DFT results

Compound	Symmetry	Theory	Reflectance at a wavelength of 450 nm [%]	Reflectance at a wavelength of 550 nm [%]	Reflectance at a wavelength of 633 nm [%]	Reflectance at a wavelength of 650 nm [%]
Sc3N2S	P-3m1	r²SCAN	19	15	22	24
SrMg$_{2}$	Imma, orthorhombic	r²SCAN	70	75	79	79
LaY$_{2}$ScBi$_{4}$	P2/m, monoclinic	r²SCAN+rVV10	43	42	43	43
LaAuZn	Pnma	r²SCAN	50	59	65	66